Simulation summary

Sc<sub>5</sub>PSe<sub>4</sub> (space group I4/m), (100) slab, t<sub>film</sub> = 17.0 Å | PET-OMAD-S (machine-learned potential) | specific surface energy 0.95 J/m²
TaCoCuAl intermetallic (space group P4mm), (110) slab, t<sub>film</sub> = 6.0 Å | PBEsol | work function Φ 4.52 eV
lanthanum zinc silicide (LaZnSi) (space group I4<sub>1</sub>md), neutral Si-site vacancy (VSi), 30-atom supercell, elemental reference states | PBEsol | formation energy 2.38 eV
Mg<sub>4</sub>Te<sub>3</sub>SO<sub>16</sub> (space group P-43m) | SCAN0 (remark: doubtful: it includes the strain energy of another functional's geometry) | ΔH<sub>mix</sub> relative to MgSO<sub>4</sub> (F-43m) and MgTeO<sub>4</sub> (F-43m) 10.07 meV per atom
palladium germanide (Pd<sub>2</sub>Ge) (space group P31m), Ga substitutional on Pd (GaPd) (11-fold site), substituted fraction x = 1/18 | optB88-vdW | DOS within ~0.4 eV of E<sub>F</sub> 0.225 states/eV per atom
SrYGa<sub>4</sub> intermetallic (space group I-4m2), (100) slab, t<sub>film</sub> = 8.4 Å | r2SCAN | work function Φ 3.68 eV
Ca<sub>2</sub>Pd<sub>4</sub>InSn intermetallic, (10-10) film, around 8 Å in thickness | HSE12s | DOS within ~0.2 eV of E<sub>F</sub> 0.405 states/eV per atom
W<sub>3</sub>Ta<sub>2</sub>MoAl<sub>2</sub> intermetallic (space group Pm) | r2SCAN (remark: doubtful: the average over energy may be far from the value at the Fermi level itself, and can even change the other way) | DOS within ~0.4 eV of E<sub>F</sub> 0.601 states/eV per atom
6R-tantalum(IV) selenide (space group R3m), W substitutional on Ta (WTa) (site 1 of 2), substituted fraction x = 1/8 | MACE-MPA-0 (machine-learned potential) (remark: doubtful: it includes the strain energy of another functional's geometry) | energy of substitution 1.24 eV
Cu2SiTe3 (space group Cc), Sb substituting for Te (site 3 of 3), 1 in 18 | PBEsol | energy of substitution 0.76 eV
magnesium ruthenium phosphide (Mg<sub>2</sub>Ru<sub>2</sub>P) (space group P4/mbm), (100) slab, t<sub>film</sub> = 9.0 Å | HSEsol | DOS within ~0.2 eV of E<sub>F</sub> 0.190 states/eV per atom
In2AlGa2P4As (space group Cm) | r2SCAN | electron effective mass 0.12 m₀
ordered Ca<sub>4</sub>As<sub>2.5</sub>P<sub>0.5</sub> (space group I-4), neutral As self-interstitial (As<sub>i</sub>), 28-atom supercell, elemental reference states | PET-OMat-S (machine-learned potential) | formation energy 0.53 eV
tetragonal double perovskite barium yttrium tantalate, Hf substitutional on Y (HfY), substituted fraction x = 1/4 | PBEsol | energy of substitution 0.95 eV
Ru<sub>5</sub>Pt<sub>3</sub>Al<sub>8</sub> intermetallic (space group Pm-3m) | HSE06 (remark: doubtful: it includes the strain energy of another functional's geometry) | heat of formation -1.12 eV/atom
NiAu<sub>5</sub> intermetallic, (100) film, thickness ≈ 13 Å, indexed as {100} in the underlying tetragonal cell, Zn substituted for the outermost Au | MGGAC | work function Φ 4.16 eV